| crystal | symmetry | method | net magnetization [μB per atom] |
|---|---|---|---|
| SrPd(CN)4 | I4/m, No. 87 | r2SCAN+rVV10 | 0.00 |